PBEsol on r2SCAN geometries predicts that vacancy-mediated migration of Sb in titanium nitride TiN in Fm-3m, No. 225 (replacing nitrogen, with a nitrogen-site vacancy as its partner) (remark: the same calculation in r2SCAN missed its lab check) has an activation energy of diffusion at a fixed vacancy concentration of 2.84 eV.
r2SCAN+rVV10 predicts that a 3-atom Mn cluster on bare β-Si3N4(0001) (lowest heaped or upright form) (remark: an atom lies within the surface; the surface is metastable, as it has a lower form) has a minimum intra-cluster Mn-Mn bond length of 2.76 angstrom, a d_min to surface N of 1.96 angstrom, a Bader net charge on the supported cluster (positive = electron-deficient) of 2.65 e, a net spin magnetisation of the cluster by Hirshfeld partitioning of 4.3 μB and a binding energy of the cluster to the surface, relative to the free cluster in the same frozen geometry (positive if bound) of 9.03 eV.
HSE06 on r2SCAN geometries gives an In atom (bonded to 6 O; 3.90 Å from the defect) at interstitial H (charge -1; as H on metal; nearest metals Zn at 1.6 Å, Zn at 1.7 Å, Ga at 3.0 Å, Ga at 3.1 Å and Zn at 3.6 Å) in amorphous 1:1:4 indium-gallium-zinc oxide (remark: such values missed their lab check, which had only other elements; a learned potential made the glass; usually not the lowest form at this charge; the sign means little, as η is near 1) a ¹¹⁵In NMR quadrupolar coupling parameter C_Q of -240 MHz.
DFT-r2SCAN gives the Mn-O pair (Mn on Ru's site and interstitial O) in Ru in P63/mmc (96-site supercell, 1.77 Å apart, sharing no host neighbours, O beside 3 Ru) (remark: the functionals find different magnetic states) a Mn site moment, m(Mn) of 2.64 μB and an O site moment, m(O) of 0.02 μB.
optB88-vdW//rev-vdW-DF2 predicts that the reaction SiH2I2* → SiH2I* + I* on Si-terminated MnP-type RhSi(011) (axes b < a < c) precovered with 4.4 CH2CHCH2 per nm² (slab area 1.58 × 10⁻¹⁴ cm² per cell) (remark: not checked against measurements; the layer rearranges into a higher form than its reference, and a lower one may exist) has an energy of reaction with all species adsorbed separately of -0.08 eV.
r2SCAN molecular dynamics predicts that one impact of a neutral 35 eV Ar atom on GaN(0001) with θ(Cl) = 3/4 ML, 1 ML being one per top Ga (perpendicular impact 0.1 Å from the topmost atom (Cl), trajectory 0.13 Å from Cl at +2.1 Å relative to the top and 0.40 Å from Ga at the top, substrate T = 0 K, depth referenced to the highest host atom, negative values above it) (remark: one trajectory, not a mean) has a slab kinetic energy at 1 fs of 0.00 eV, a slab kinetic energy at 6 fs of 0.00 eV, a slab kinetic energy at 11 fs of 0.01 eV, a slab kinetic energy at 16.3 fs of 0.52 eV, a slab kinetic energy at 21.5 fs of 6.93 eV and a slab kinetic energy at 26.1 fs of 16.83 eV.
harmonic transition-state theory on optB88-vdW//rev-vdW-DF2 predicts that the decomposition of adsorbed Si(CH3)3(OC(CH3)(CHC(CH3)(O))) to adsorbed Si(CH3)2(OC(CH3)(CHC(CH3)(O))) and adsorbed CH3 on Co(0001) (remark: the same calculation in rev-vdW-DF2 missed its lab check on barriers; DFT didn't follow the whole path) has a log10 k_fwd (s⁻¹) at 200 °C of -1.4, a log10 k_fwd (s⁻¹) at 300 °C of 0.9, a log10 k_fwd (s⁻¹) at 400 °C of 2.6, a log10 of the reverse reaction rate per site in s⁻¹ at unit coverages and 300 °C of 0.4 and a log10 of the reaction probability per incident gas molecule at 300 °C of -2.6.
ωB97M-V/SMD//B3LYP-D4 gives Ge–O bond cleavage in GeH(SiH3)2-OH (a cluster model of SiGe) by H2O2 in aqueous solution with the reagent's O–O bond left intact (direct mechanism with no adduct intermediate, 3 additional explicit waters, etchant concentration 1 mol/L) (remark: this method missed its lab check) a ΔG of the reactant complex vs. separated reactants (25 °C) of 24.8 kJ mol⁻¹, a ΔGTS vs. isolated reactants (Ge–O formation + Ge–O scission + 4 H transfers, T = 25 °C) of 87.7 kJ mol⁻¹ and a G(product complex) − G(separated reactants) at 25 °C of 19.4 kJ mol⁻¹.
PBEsol (partly with r2SCAN force constants) + T-matrix and Boltzmann transport predicts that Cr on Ga's site in alpha-Ga2O3 in R-3c (neutral, 3 unpaired electrons, 1e20 defects/cm³) (remark: the same calculation in r2SCAN missed its lab check; leaves out scattering by the defect's spin or reorientation) has an average phonon-defect relaxation rate 1/τ at 1.5 THz, force-constant change only of 0.15 ns⁻¹, an average phonon-defect relaxation rate 1/τ at 2 THz, force-constant change only of 0.47 ns⁻¹, an average phonon-defect relaxation rate 1/τ at 3 THz, force-constant change only of 2.6 ns⁻¹, an average phonon-defect relaxation rate 1/τ at 4 THz, force-constant change only of 11 ns⁻¹, an average phonon-defect relaxation rate 1/τ at 6 THz, force-constant change only of 15 ns⁻¹ and an average phonon-defect relaxation rate 1/τ at 8 THz, force-constant change only of 17 ns⁻¹.
r2SCAN+rVV10 gives one Cs atom on free-standing monolayer 1H-MoSe2 with O in place of one Se of the upper face (where it lands from below) (remark: the spin state depends on the k-mesh) a Hirshfeld spin population of Cs, N↑ − N↓ of 0.00 μB and a total spin magnetic moment of 1 μB.
DFT-r2SCAN gives a Ga atom (bonded to 4 O; 3.67 Å from the defect) at an O vacancy holding one H (charge +1; as H on metal; the missing O was bonded to 2 Ga and 1 Zn; nearest metals Ga at 1.8 Å, Ga at 1.9 Å, Zn at 2.2 Å, Ga at 2.9 Å and Zn at 3.4 Å) in amorphous 1:3:2 indium-gallium-zinc oxide (remark: not checked against measurements; a learned potential made the glass; without the cell's charged background, about 0.2 eV higher per unit of positive charge; with the core hole its sign may differ) a Ga 1s binding energy shift without final-state effects, relative to the Ga average in the defect-free film of 0.17 eV and an initial-state ΔBE(Ga 1s) vs. the same atom without the defect of 0.08 eV.
LAK on r2SCAN geometries gives an O atom (bonded to 4 Zn; 3.80 Å from the defect) at interstitial H (charge +1; as a hydroxyl; nearest metals Ga at 2.4 Å, In at 2.5 Å, Zn at 2.6 Å, Zn at 2.7 Å and In at 3.2 Å) in amorphous 2:1:3 indium-gallium-zinc oxide (remark: such values missed their lab check; a learned potential made the glass; includes a lasting rearrangement of the glass) a C_Q(¹⁷O) of -1.44 MHz.